When Na₂Mn(SO₄)₂·2H₂O (space group #14) is calculated with r2SCAN+U, the mean on site force constant (Na) is 42 N/m, the mean on site force constant (Mn) is 142 N/m, the mean on site force constant (H) is 251 N/m, the mean on site force constant (S) is 1230 N/m and the mean on site force constant (O) is 393 N/m.